Relaxed structures from a DFT study of these cases:
- W on Zn's site with added H near the interface of amorphous Al2O3 on amorphous InGaZn4O7
- W on Zn's site near the interface of amorphous Al2O3 on amorphous InGaZn4O7

They can include metastable forms and reference structures, such as a clean host or a free molecule. Learned potentials proposed many of the starting structures, and made any amorphous part.

A periodic cell (Al52Ga11HIn11O155WZn43, charge +5), relaxed in r2SCAN:
274
Lattice="11 0 0 0 11 0 0 0 25.5228" pbc="T T T"
Al 3.602 1.389 0.043
Zn 0.527 1.334 0.142
Zn 3.563 4.367 0.056
O 5.508 3.888 0.192
O 8.569 7.772 0.232
Zn 2.298 6.911 0.298
Al 10.683 4.594 0.377
Ga 6.641 0.509 0.539
Zn 10.525 7.888 0.461
Zn 5.088 8.648 0.466
In 7.571 5.843 0.687
O 7.019 9.747 0.653
O 3.193 8.819 0.789
Zn 8.604 2.336 1.393
O 2.996 5.584 1.438
O 6.027 7.211 1.49
O 3.842 1.963 1.707
O 10.401 1.558 1.799
O 7.742 3.993 2.047
O 6.85 1.392 2.135
O 0.843 7.579 2.094
O 10.838 4.46 2.176
In 7.728 8.45 2.191
In 5.687 3.212 2.272
Zn 4.464 6.492 2.369
Zn 1.364 5.696 2.556
O 8.706 6.589 2.618
Zn 2.327 8.845 2.588
Zn 10.586 10.865 2.685
O 1.611 10.667 2.912
Ga 2.996 0.938 2.987
Zn 0.311 2.739 3.146
O 9.505 9.308 3.087
O 4.872 4.881 3.35
Zn 10.444 7.597 3.458
In 8.956 4.758 3.594
O 3.783 7.888 3.59
O 4.37 10.963 3.73
Zn 6.299 0.624 3.83
O 6.956 9.574 3.765
O 2.085 2.304 3.981
Zn 5.166 9.032 4.334
O 5.417 2.49 4.374
O 1.946 5.43 4.423
O 10.268 0.191 4.716
O 10.216 3.356 4.74
In 3.446 3.821 4.66
Ga 8.647 10.023 4.715
Zn 5.767 5.749 4.841
O 1.007 8.377 4.77
Zn 1.06 10.327 4.865
O 9.929 6.377 5.074
Zn 2.676 7.219 5.051
O 7.583 4.873 5.248
O 7.641 0.496 5.373
Zn 4.179 0.541 5.593
O 6.503 7.326 5.621
In 0.39 4.834 5.745
Zn 9.36 1.6 5.84
Ga 8.197 6.627 5.913
O 2.339 0.121 6.082
O 4.664 4.664 6.1
O 4.911 9.716 6.139
Zn 1.347 1.733 6.209
In 6.402 3.195 6.183
O 8.996 8.824 6.183
In 10.943 8.011 6.501
O 1.895 3.544 6.564
O 3.308 7.582 6.827
Zn 6.438 10.889 6.812
O 5.214 1.49 6.956
Zn 5.366 8.078 7.141
O 8.19 2.45 7.238
Zn 2.921 9.528 7.244
O 10.812 1.337 7.323
O 0.573 6.197 7.372
O 8.672 6.661 7.729
O 0.964 9.18 7.843
Zn 4.561 5.022 7.986
O 6.233 4.036 8.212
Zn 2.269 6.778 8.22
In 8.487 8.81 8.325
O 6.657 9.654 8.258
Zn 9.781 2.574 8.429
Ga 1.803 3.647 8.443
Zn 4.092 1.186 8.52
Zn 0.347 10.89 8.454
O 5.533 6.713 8.557
Zn 7.188 5.648 8.716
Zn 10.188 5.624 8.781
O 3.846 10.256 8.817
Zn 6.984 2.391 8.866
O 0.056 3.901 8.911
O 2.926 4.995 9.09
O 2.587 2.18 9.166
O 9.573 10.262 9.457
O 5.67 1.293 9.772
Zn 5.713 10.153 9.925
O 8.531 5.112 10.016
O 2.591 7.545 9.967
O 8.699 2.135 10.098
Zn 4.728 7.199 10.172
O 8.103 7.851 10.152
O 1.229 0.026 10.256
O 10.604 6.705 10.42
In 2.846 9.645 10.547
Ga 8.604 0.349 10.673
Zn 10.847 9.9 11.044
Zn 3.236 4.849 11.095
Ga 1.247 7.087 11.133
In 2.174 1.714 11.181
O 4.755 8.851 11.163
Ga 8.389 3.636 11.289
W 8.831 6.752 11.349
O 7.097 10.592 11.3
Ga 5.365 2.08 11.378
O 6.548 3.513 11.35
O 3.705 0.305 11.68
O 3.816 3.103 11.751
O 4.543 6.077 11.804
O 1.113 8.748 11.903
O 9.734 0.053 12.144
O 7.263 6.309 12.13
O 0.562 2.626 12.165
O 9.393 4.994 12.306
O 1.705 5.692 12.269
Zn 5.926 4.961 12.456
Zn 0.226 4.489 12.642
O 9.435 7.861 12.66
Zn 4.617 7.823 12.82
O 8.522 2.473 12.917
Ga 10.172 1.626 12.96
H 6.841 7.414 13.014
Zn 7.129 9.983 13.024
O 5.703 1.364 13.211
Al 4.127 0.446 13.377
O 6.453 8.15 13.577
Zn 0.046 8.481 13.591
O 2.945 1.544 13.916
Zn 4.189 3.141 13.897
O 3.059 7.636 13.911
Ga 7.106 2.341 14.093
Al 2.163 6.124 14.144
O 6.174 3.96 14.2
Zn 1.501 2.654 14.345
O 2.779 4.452 14.326
Zn 9.042 5.426 14.294
O 4.229 10.013 14.405
O 10.543 4.235 14.512
O 0.51 6.844 14.508
O 10.941 1.477 14.562
O 1.106 9.805 14.577
Al 2.681 9.098 14.789
O 7.284 10.003 14.922
O 7.451 6.224 15.001
Al 7.375 8.063 15.244
Al 0.321 0.098 15.523
Al 6.315 5.011 15.693
O 7.662 1.74 15.779
O 4.351 2.902 15.924
Al 8.075 0.039 16.081
Al 4.893 9.629 16.054
O 9.758 10.534 16.096
Al 10.853 3.951 16.191
Al 3.192 4.301 16.163
O 4.711 5.557 16.162
O 2.237 6.108 16.167
O 8.869 8.025 16.169
O 1.53 3.306 16.288
Al 0.582 6.772 16.28
O 6.033 8.308 16.469
O 3.244 9.003 16.485
O 7.587 4.334 16.804
O 10.389 5.601 16.845
O 1.159 0.524 16.918
O 5.26 0.075 16.968
O 0.523 8.369 17.063
Al 9.87 9.064 17.083
Al 4.806 1.836 17.186
O 9.845 3.019 17.208
Al 8.014 2.645 17.439
Al 1.669 2.011 17.554
Al 8.765 5.446 17.626
Al 3.632 6.257 17.557
O 7.743 10.901 17.821
Al 2.083 8.851 17.877
O 3.219 4.567 18
O 3.312 1.623 18.09
Al 6.364 7.618 18.094
O 6.207 2.444 18.166
O 7.746 6.628 18.432
Al 6.163 10.651 18.499
O 5.048 6.606 18.604
O 2.552 7.298 18.55
O 9.59 9.5 18.761
O 1.079 2.93 18.931
O 8.819 1.907 18.995
O 2.318 10.152 18.986
Al 10.214 3.092 19.13
O 5.887 9.011 19.093
O 9.164 4.598 19.158
Al 9.012 0.174 19.336
Al 3.328 0.535 19.476
Al 2.552 4.14 19.59
O 5.093 0.402 19.676
Al 5.794 3.094 19.783
O 1.16 5.328 20.015
O 6.485 4.714 20.091
Al 10.039 8.508 20.12
O 3.992 3.069 20.201
Al 8.156 5.603 20.233
Al 5.207 5.918 20.218
O 0.769 8.429 20.152
O 10.678 0.312 20.325
Al 2.053 6.998 20.309
O 9.224 7.05 20.45
Al 1.188 10.184 20.521
O 7.711 10.864 20.579
O 3.563 5.577 20.655
Al 5.011 8.679 20.665
O 2.358 0.538 20.928
O 10.529 3.084 20.956
O 3.296 8.359 20.994
Al 6.135 0.458 21.233
O 5.886 7.207 21.214
O 6.035 2.22 21.298
Al 0.557 4.447 21.418
Al 10.758 1.498 21.722
O 9.527 9.212 21.668
O 5.325 9.957 21.78
Al 4.34 2.669 21.951
O 2.155 3.816 22.032
O 8.37 5.581 22.068
O 1.81 6.653 22.131
Al 8.989 7.337 22.218
Al 8.438 10.506 22.266
O 0.951 10.076 22.431
O 9.229 1.167 22.539
Al 3.261 5.37 22.544
Al 2.339 0.367 22.703
O 4.029 1.135 22.786
Al 2.931 8.097 22.767
O 4.714 4.16 22.859
O 6.837 0.366 23.011
O 1.042 1.658 23.017
O 10.781 4.843 22.98
O 7.616 7.988 23.054
O 4.196 6.879 23.16
Al 5.962 7.27 23.158
O 10.406 7.511 23.296
O 7.56 3.429 23.45
Al 8.963 4.614 23.385
Al 10.616 9.322 23.445
O 3.247 9.851 23.533
Al 5.026 10.512 23.5
Al 7.907 1.714 23.577
Al 0.787 6.377 23.667
Al 1.624 3.315 23.782
O 8.965 9.978 23.934
Al 6.045 4.261 24.046
O 2.272 5.127 24.108
O 1.893 7.886 24.229
O 5.752 8.884 24.19
O 6.52 5.926 24.265
Al 7.715 8.912 24.623
O 3.045 2.753 24.689
O 5.03 0.416 25.149
O 0.416 3.193 25.145
Al 2.103 9.571 25.051
O 9.078 4.756 25.164
O 0.281 9.555 25.159
O 8.007 1.472 25.29
O 0.348 6.151 25.447
O 2.171 0.345 25.457

A periodic cell (Al52Ga11HIn11O155WZn43, charge +5), relaxed in r2SCAN:
274
Lattice="11 0 0 0 11 0 0 0 25.5228" pbc="T T T"
O 2.167 0.322 0.038
Al 3.59 1.373 0.074
Zn 3.591 4.356 0.06
Zn 0.52 1.307 0.171
O 5.529 3.873 0.193
Zn 2.344 6.879 0.248
O 8.565 7.764 0.229
Al 10.704 4.585 0.413
Zn 10.529 7.886 0.449
Zn 5.081 8.645 0.437
Ga 6.627 0.499 0.534
O 7.001 9.734 0.646
In 7.554 5.832 0.67
O 3.189 8.794 0.782
Zn 8.596 2.322 1.39
O 3.005 5.58 1.441
O 6.019 7.203 1.475
O 3.856 1.951 1.737
O 10.389 1.548 1.826
O 6.84 1.376 2.136
O 7.736 3.978 2.057
O 0.824 7.584 2.091
O 10.851 4.466 2.207
In 7.715 8.44 2.182
In 5.684 3.199 2.279
Zn 4.469 6.49 2.373
Zn 1.376 5.72 2.554
O 8.695 6.583 2.63
Zn 2.32 8.829 2.579
Zn 10.595 10.855 2.711
O 1.616 10.652 2.944
Ga 2.995 0.925 3.006
O 9.491 9.303 3.079
Zn 0.308 2.736 3.154
O 4.875 4.873 3.358
Zn 10.423 7.586 3.445
In 8.945 4.75 3.596
O 3.782 7.88 3.597
Zn 6.297 0.605 3.829
O 6.943 9.549 3.772
O 4.369 10.957 3.761
O 2.079 2.296 4.001
O 5.401 2.474 4.404
O 1.945 5.433 4.426
Zn 5.148 9.033 4.354
O 10.273 0.155 4.737
O 10.201 3.345 4.746
In 3.439 3.827 4.664
Ga 8.644 10 4.707
Zn 5.759 5.752 4.847
O 1.014 8.363 4.76
Zn 1.081 10.312 4.896
O 9.921 6.367 5.089
Zn 2.682 7.217 5.064
O 7.576 4.872 5.258
O 7.644 0.474 5.37
Zn 4.192 0.555 5.62
In 0.38 4.835 5.737
O 6.491 7.314 5.657
Zn 9.356 1.589 5.826
Ga 8.188 6.615 5.936
O 2.351 0.133 6.114
O 4.658 4.665 6.112
Zn 1.349 1.746 6.192
In 6.392 3.206 6.188
O 8.989 8.78 6.163
O 4.895 9.711 6.169
In 10.949 7.982 6.479
O 1.882 3.563 6.558
O 3.308 7.572 6.847
Zn 6.451 10.859 6.806
O 5.25 1.474 7.013
O 8.169 2.434 7.234
Zn 5.357 8.057 7.168
O 10.803 1.362 7.298
Zn 2.929 9.526 7.277
O 0.557 6.179 7.393
O 8.641 6.647 7.769
O 0.963 9.165 7.805
Zn 4.548 5.035 8
O 6.214 4.021 8.234
Zn 2.251 6.795 8.245
In 8.497 8.782 8.284
O 6.66 9.628 8.26
Zn 9.758 2.589 8.403
Ga 1.784 3.683 8.429
Zn 0.339 10.882 8.389
Zn 4.088 1.163 8.539
O 5.512 6.715 8.617
Zn 6.924 2.334 8.828
Zn 7.151 5.631 8.78
Zn 10.175 5.631 8.826
O 0.036 3.893 8.942
O 3.817 10.251 8.887
O 2.577 2.189 9.093
O 2.913 5.008 9.101
O 9.576 10.256 9.384
O 5.672 1.241 9.87
Zn 5.647 10.126 9.903
O 2.577 7.56 9.993
O 8.632 2.124 10.075
O 8.505 5.153 10.085
O 1.181 0.019 10.177
Zn 4.692 7.22 10.236
O 8.06 7.96 10.223
O 10.557 6.75 10.435
Ga 8.607 0.332 10.602
In 2.811 9.64 10.65
H 7.685 8.82 10.676
Zn 10.828 9.906 11.016
In 2.065 1.738 11.064
Zn 3.245 4.874 11.127
Ga 1.217 7.104 11.148
O 4.762 8.88 11.232
O 7.277 10.191 11.151
O 6.505 3.628 11.324
Ga 8.342 3.621 11.278
Ga 5.335 2.206 11.377
W 8.843 6.731 11.511
O 3.724 3.079 11.729
O 3.385 0.295 11.842
O 4.574 6.077 11.846
O 1.081 8.774 11.907
O 9.706 0.088 12.091
O 0.544 2.664 12.16
O 1.705 5.686 12.233
O 7.248 6.487 12.229
O 9.367 5.032 12.371
Zn 5.998 5.05 12.567
O 9.48 7.949 12.648
Zn 0.243 4.521 12.736
O 8.5 2.469 12.898
Zn 4.822 7.799 12.928
Ga 10.171 1.639 12.952
Zn 7.213 9.88 12.987
O 5.686 1.3 13.051
Al 4.066 0.477 13.424
Zn 0.134 8.522 13.665
Zn 4.239 3.237 13.901
O 3.12 7.634 13.874
O 6.363 8.448 13.97
Ga 7.075 2.169 14.083
O 6.161 3.836 14.142
Al 2.204 6.151 14.121
O 3.193 1.649 14.297
O 2.8 4.465 14.31
Zn 1.564 2.584 14.354
Zn 8.924 5.132 14.407
O 0.494 6.775 14.384
O 4.232 10.052 14.441
O 0.065 1.337 14.465
O 10.501 4.08 14.522
O 1.26 9.727 14.725
O 7.132 10.716 14.753
O 7.328 5.934 14.995
Al 2.867 8.993 14.966
Al 7.391 7.666 15.237
Al 5.683 9.85 15.462
Al 0.368 0.024 15.553
O 9.024 8.03 15.698
O 7.8 1.939 15.814
Al 6.092 4.735 15.814
O 9.742 10.506 16.037
Al 8.164 0.234 16.08
O 4.668 3.234 16.085
O 4.654 5.751 16.061
O 2.13 6.087 16.105
Al 10.89 3.951 16.212
Al 3.187 4.442 16.18
Al 0.485 6.774 16.163
O 1.577 3.322 16.271
O 6.334 8.51 16.468
O 3.229 8.536 16.611
O 5.323 0.119 16.776
O 10.325 5.591 16.768
O 1.028 0.587 16.988
O 7.484 4.328 16.954
Al 9.75 8.975 16.974
Al 4.857 1.854 17.143
O 0.41 8.305 17.058
O 9.864 3.074 17.259
Al 3.601 6.535 17.423
Al 1.675 2.041 17.54
Al 8.008 2.679 17.523
Al 8.739 5.426 17.638
O 7.733 10.972 17.781
Al 1.993 8.741 17.883
O 3.326 1.6 17.985
O 3.244 4.74 17.96
O 7.892 6.862 18.044
Al 6.406 7.711 18.05
O 6.221 2.4 18.218
Al 6.094 10.636 18.344
O 5.072 6.694 18.535
O 2.454 7.233 18.628
O 9.492 9.45 18.675
O 1.12 2.983 18.909
O 2.233 10.105 18.926
O 8.845 1.917 19.019
Al 10.247 3.095 19.132
O 5.919 9.048 19.101
O 9.155 4.614 19.195
Al 8.979 0.159 19.297
Al 3.281 0.475 19.376
Al 2.577 4.234 19.5
O 5.047 0.368 19.579
Al 5.755 3.12 19.775
O 3.962 3.123 20.133
O 6.492 4.759 20.076
O 1.151 5.293 20.072
Al 5.19 5.979 20.144
Al 9.925 8.461 20.052
O 0.665 8.381 20.153
O 10.635 0.266 20.295
Al 2.002 6.984 20.34
Al 8.184 5.456 20.397
O 9.002 7.051 20.425
Al 1.133 10.14 20.474
Al 4.982 8.709 20.634
O 7.705 10.879 20.57
O 3.574 5.598 20.659
O 2.326 0.512 20.854
O 10.563 3.036 20.953
O 3.254 8.385 20.996
Al 6.104 0.467 21.152
O 5.84 7.234 21.209
O 5.958 2.221 21.268
Al 0.633 4.346 21.448
O 9.476 9.169 21.637
Al 10.749 1.436 21.711
O 5.279 9.994 21.748
Al 4.22 2.706 21.911
O 2.243 3.75 22.084
O 1.814 6.634 22.15
O 8.464 5.529 22.153
Al 8.968 7.337 22.219
Al 8.41 10.495 22.232
O 0.915 10.074 22.389
O 9.223 1.144 22.538
Al 2.323 0.356 22.635
Al 3.292 5.377 22.554
O 3.972 1.155 22.758
Al 2.918 8.11 22.765
O 4.724 4.157 22.853
O 6.811 0.369 22.985
O 1.032 1.637 23.015
O 10.857 4.746 23.019
Al 5.936 7.272 23.149
O 7.597 7.945 23.07
O 4.179 6.896 23.182
O 10.406 7.485 23.271
Al 9.036 4.536 23.447
Al 10.602 9.307 23.418
O 7.585 3.404 23.46
O 3.215 9.874 23.531
Al 5.009 10.552 23.467
Al 7.897 1.679 23.574
Al 0.794 6.361 23.669
Al 1.621 3.298 23.819
O 8.943 9.955 23.902
Al 6.055 4.239 24.031
O 2.297 5.129 24.129
O 1.875 7.894 24.225
O 5.737 8.904 24.162
O 6.495 5.914 24.261
Al 7.699 8.9 24.612
O 3.034 2.738 24.731
O 5.02 0.427 25.136
O 0.265 9.562 25.133
Al 2.091 9.575 25.056
O 0.421 3.171 25.189
O 9.094 4.724 25.209
O 8.007 1.446 25.291
O 0.351 6.141 25.448

A periodic cell (Al52Ga11HIn11O155WZn43, charge +5), relaxed in r2SCAN:
274
Lattice="11 0 0 0 11 0 0 0 25.5228" pbc="T T T"
O 2.163 0.321 0.045
Al 3.587 1.374 0.071
Zn 3.589 4.345 0.065
Zn 0.522 1.309 0.195
O 5.525 3.861 0.189
Zn 2.361 6.873 0.229
O 8.571 7.772 0.23
Al 10.712 4.587 0.423
Zn 5.082 8.653 0.439
Ga 6.626 0.506 0.529
Zn 10.534 7.887 0.461
O 7.006 9.742 0.64
In 7.561 5.843 0.675
O 3.187 8.794 0.776
Zn 8.59 2.333 1.384
O 3.009 5.584 1.438
O 6.021 7.215 1.476
O 3.849 1.967 1.73
O 10.382 1.562 1.837
O 6.839 1.385 2.129
O 7.736 3.99 2.058
O 0.818 7.598 2.094
O 10.856 4.48 2.214
In 7.715 8.454 2.184
In 5.684 3.211 2.28
Zn 4.468 6.504 2.374
Zn 1.381 5.737 2.551
O 8.693 6.594 2.63
Zn 2.314 8.847 2.572
Zn 10.581 10.871 2.727
O 1.608 10.67 2.943
Ga 2.988 0.944 3.001
O 9.485 9.315 3.093
Zn 0.306 2.753 3.164
O 4.88 4.892 3.361
Zn 10.426 7.604 3.455
In 8.939 4.763 3.604
O 3.776 7.9 3.588
O 4.364 10.976 3.749
Zn 6.296 0.623 3.829
O 6.939 9.565 3.771
O 2.082 2.316 4.002
Zn 5.141 9.053 4.347
O 5.413 2.494 4.39
O 1.948 5.455 4.424
In 3.441 3.847 4.662
Ga 8.632 10.011 4.722
O 10.263 0.166 4.752
O 10.199 3.367 4.752
O 1.01 8.385 4.765
Zn 5.764 5.766 4.856
Zn 1.078 10.334 4.896
O 9.925 6.393 5.092
Zn 2.679 7.242 5.061
O 7.581 4.894 5.269
O 7.636 0.492 5.376
Zn 4.18 0.571 5.608
In 0.381 4.863 5.734
O 6.492 7.333 5.663
Zn 9.351 1.603 5.84
Ga 8.196 6.653 5.935
O 2.341 0.153 6.116
O 4.659 4.675 6.113
Zn 1.356 1.772 6.21
In 6.393 3.212 6.189
O 8.973 8.795 6.186
O 4.889 9.734 6.156
In 10.944 8.02 6.488
O 1.874 3.593 6.563
O 3.316 7.598 6.838
Zn 6.433 10.889 6.814
O 5.227 1.498 6.989
O 8.166 2.448 7.248
Zn 5.36 8.093 7.171
O 10.8 1.398 7.305
Zn 2.934 9.55 7.281
O 0.578 6.217 7.388
O 8.663 6.661 7.77
O 0.966 9.189 7.816
Zn 4.55 5.046 8.001
O 6.222 4.042 8.226
Zn 2.283 6.809 8.238
In 8.471 8.816 8.334
O 6.634 9.638 8.252
Zn 9.761 2.625 8.413
Ga 1.776 3.712 8.435
Zn 0.337 10.911 8.38
Zn 4.074 1.189 8.532
O 5.518 6.732 8.605
Zn 7.161 5.652 8.705
Zn 10.214 5.7 8.815
Zn 6.94 2.369 8.858
O 0.026 3.949 8.949
O 3.85 10.265 8.878
O 2.542 2.2 9.081
O 2.924 5.018 9.107
O 9.565 10.281 9.4
O 5.621 1.317 9.827
Zn 5.712 10.153 9.937
O 2.617 7.557 9.989
O 1.203 0.023 10.147
O 8.675 2.169 10.091
O 8.46 5.191 10.099
Zn 4.741 7.231 10.244
O 8.117 7.884 10.208
O 10.587 6.737 10.507
Ga 8.632 0.371 10.648
In 2.845 9.649 10.621
Zn 10.852 9.901 10.969
In 2.06 1.739 11.06
Zn 3.288 4.864 11.134
Ga 1.268 7.081 11.145
O 4.791 8.888 11.239
O 7.157 10.545 11.234
O 6.523 3.625 11.35
Ga 8.357 3.582 11.349
Ga 5.345 2.202 11.386
W 8.751 6.701 11.359
O 3.722 3.067 11.729
O 3.339 0.278 11.868
O 4.622 6.071 11.854
O 1.123 8.777 11.853
O 9.785 0.073 12.084
O 0.579 2.65 12.231
O 1.741 5.669 12.24
O 9.332 4.937 12.343
O 7.273 6.481 12.291
Zn 6.013 5.026 12.625
Zn 0.22 4.544 12.708
O 9.504 7.903 12.774
O 8.488 2.38 12.937
Zn 4.83 7.804 12.923
Zn 7.164 9.846 12.923
Ga 10.184 1.609 12.994
O 5.606 1.334 13.082
Al 4.018 0.474 13.443
Zn 0.348 8.539 13.616
H 9.19 7.867 13.719
Zn 4.255 3.187 13.92
O 3.135 7.64 13.882
O 6.371 8.462 13.978
Ga 7.061 2.067 14.113
Al 2.244 6.131 14.114
O 6.193 3.784 14.171
O 3.158 1.632 14.348
Zn 1.544 2.595 14.325
O 2.842 4.455 14.314
Zn 8.851 5.029 14.329
O 0.544 6.781 14.369
O 0.046 1.331 14.527
O 10.498 4.082 14.512
O 4.247 10.053 14.456
O 7.133 10.79 14.723
O 1.32 9.754 14.771
O 7.305 5.895 14.998
Al 2.91 8.985 15.002
Al 7.324 7.619 15.267
Al 5.712 9.892 15.449
O 9.001 8.05 15.493
Al 0.364 0.012 15.601
Al 6.088 4.697 15.831
O 7.82 1.946 15.853
O 9.732 10.456 16.035
Al 8.182 0.24 16.084
O 4.676 3.231 16.104
O 4.673 5.75 16.066
O 2.156 6.069 16.102
Al 0.518 6.744 16.14
Al 10.885 3.948 16.197
Al 3.193 4.435 16.182
O 1.574 3.324 16.268
O 6.319 8.541 16.467
O 3.229 8.5 16.642
O 5.326 0.127 16.78
O 10.34 5.594 16.754
Al 9.69 8.89 16.922
O 7.469 4.341 17.002
O 0.377 8.266 17.034
O 0.962 0.597 17.056
Al 4.852 1.85 17.16
O 9.86 3.102 17.268
Al 3.625 6.534 17.424
Al 1.665 2.047 17.54
Al 8.006 2.685 17.539
Al 8.757 5.434 17.623
O 7.984 6.974 17.838
O 7.731 10.961 17.778
Al 1.959 8.701 17.892
O 3.312 1.584 17.981
O 3.264 4.736 17.963
Al 6.439 7.726 18.044
O 6.218 2.389 18.236
Al 6.094 10.636 18.349
O 5.124 6.682 18.532
O 2.461 7.206 18.635
O 9.477 9.419 18.636
O 1.125 2.995 18.912
O 2.215 10.074 18.919
O 8.853 1.911 19.015
Al 10.252 3.099 19.124
O 5.936 9.043 19.108
O 9.157 4.633 19.194
Al 8.979 0.143 19.275
Al 3.261 0.447 19.362
Al 2.579 4.233 19.494
O 5.028 0.351 19.578
Al 5.748 3.116 19.783
Al 9.893 8.432 20.018
O 3.961 3.126 20.132
O 6.501 4.755 20.091
O 1.153 5.286 20.081
O 0.64 8.353 20.133
Al 5.198 5.978 20.152
O 10.62 0.247 20.286
Al 2 6.971 20.344
Al 8.192 5.408 20.439
O 8.91 7.049 20.393
Al 1.112 10.118 20.464
Al 4.98 8.707 20.636
O 7.696 10.879 20.554
O 3.579 5.599 20.661
O 2.306 0.496 20.84
O 10.559 3.032 20.946
O 3.247 8.382 20.993
Al 6.096 0.463 21.149
O 5.832 7.233 21.22
O 5.95 2.216 21.272
Al 0.643 4.327 21.45
O 9.454 9.146 21.606
Al 10.743 1.427 21.697
O 5.274 9.99 21.749
Al 4.203 2.708 21.913
O 2.255 3.74 22.087
O 8.502 5.524 22.171
O 1.816 6.628 22.152
Al 8.955 7.344 22.205
Al 8.409 10.489 22.212
O 0.904 10.058 22.378
O 9.217 1.139 22.523
Al 2.314 0.349 22.621
Al 3.297 5.376 22.559
O 3.962 1.149 22.747
Al 2.913 8.111 22.763
O 4.729 4.157 22.853
O 6.809 0.364 22.979
O 1.024 1.632 23.002
O 10.876 4.719 23.029
O 7.592 7.935 23.078
O 4.173 6.898 23.191
Al 5.93 7.272 23.159
O 10.404 7.476 23.251
Al 10.605 9.295 23.42
O 7.593 3.403 23.458
Al 9.054 4.522 23.466
O 3.206 9.875 23.528
Al 5.003 10.552 23.465
Al 7.897 1.673 23.566
Al 0.793 6.359 23.668
Al 1.612 3.296 23.819
O 8.947 9.947 23.881
Al 6.058 4.235 24.034
O 2.3 5.129 24.132
O 1.867 7.896 24.22
O 5.734 8.907 24.162
O 6.494 5.911 24.268
Al 7.702 8.903 24.61
O 3.031 2.734 24.72
O 5.017 0.43 25.132
O 0.261 9.56 25.13
Al 2.087 9.576 25.056
O 0.424 3.168 25.2
O 9.1 4.719 25.223
O 8.011 1.445 25.284
O 0.352 6.143 25.446
